- hexagonal AlN (P63mc) in which C substitutes for 1.39% of the Al (dopant concentration 6.7×10²⁰ cm⁻³), neutral dopant superlattice, lattice fixed at the undoped r2SCAN value, C$_{s}$ site, without SOC: LAK on r2SCAN geometries (remark: not checked against measurements; another form is close in energy, and other methods may prefer it) computed mean energy of the majority-spin C p level in the gap above the valence band edge 2.76 eV, computed lower edge of the majority-spin C p in-gap level relative to the valence band maximum 2.74 eV, computed maximum energy of the majority-spin C p-derived gap states above the VBM 2.76 eV, majority-spin C p gap-state occupancy 100 %, majority-spin C p gap-level weight on C 51 %